Simulation summary

Crystal, Case, Theory, Remark, "O 1s binding energy shift in the initial-state approximation, relative to the O mean in the pristine film [eV]", Initial-state chemical shift of the O 1s XPS binding energy from the same atom's defect-free value [eV]
InGaZnO4 quenched into the amorphous state at 270 K ps⁻¹, "O atom (neighbours Zn at 1.90 Å (which has 4 O), Zn at 1.98 Å (4 O), Zn at 2.01 Å (4 O), Zn at 2.04 Å (4 O); 2.97 Å from the defect) at an O vacancy holding one H (charge +1; as H on metal; the missing O was bonded to 2 In and 2 Zn; nearest metals In at 1.9 Å, In at 2.4 Å, Zn at 2.8 Å, Zn at 2.8 Å and Zn at 3.0 Å)", r2SCAN, "not checked against measurements; a learned potential made the glass; without the cell's charged background, about 0.2 eV higher per unit of positive charge; with the core hole its sign may differ", 0.83, 0.55